First-principles data

| crystal | space group | functional | result |
|---|---|---|---|
| SrCs2H4 | #139 | r2SCAN+rVV10 | electron density of states mass 2.9 m_e; effective density of conduction states at 300 K 1.2e+20 per cm³; distance to the next conduction band 0.87 eV; hole mass 1.6 m_e; hole density of states mass 3.8 m_e; effective density of valence states at 300 K 1.9e+20 per cm³ |
| BaSe3 | #113 | r2SCAN+rVV10 | hole mass (in the ab plane) 1.9 m_e; hole mass (along c) 2.4 m_e |
| MgCaSrSbAs | #36 | r2SCAN+rVV10 | electron effective mass 0.34 electron masses |
| UNaRbCl6 | #163 | r2SCAN+U | magnetisation 0.075 T |
| AuI | #138 | r2SCAN+rVV10 | distance to the next valence band 0.00 eV |
| Cu2PbTeO6 | #1 | r²SCAN | formation energy -0.94 eV per atom |
| Co2Mg3Sc4 | #10 | r²SCAN | magnetic moment 0.00 μB per atom |
| Mg2Au4Al3 | Cmce | r²SCAN | states at Fermi level with spin-orbit coupling 0.29 per eV per atom |
| Co2HfSi2 | #139 | r²SCAN | field gradient Vzz (Hf) -3.45 ×10²¹ V/m²; field gradient's asymmetry (Hf) 0.00; quadrupole coupling size (Hf) 281 MHz; highest NQR line (Hf) 60.2 MHz; field gradient Vzz (Co) -0.58 ×10²¹ V/m²; field gradient's asymmetry (Co) 0.00 |
| V2CuTe4 | #227 | r2SCAN+rVV10 | field gradient Vzz (Cu) -0.33 ×10²¹ V/m²; field gradient's asymmetry (Cu) 0.00; quadrupole coupling size (Cu) 1.75 MHz; highest NQR line (Cu) 0.873 MHz; field gradient Vzz (V) -3.99 ×10²¹ V/m²; field gradient's asymmetry (V) 0.88 |
| ZrLa | #57 | r²SCAN | interband ε2 (3 eV) 13; interband ε2 (5 eV) 4.9 |
| Ag2NiCoLa6 | #148 | r²SCAN | reflectance (450 nm) 47 %; reflectance (550 nm) 55 %; reflectance (633 nm) 59 %; reflectance (650 nm) 59 % |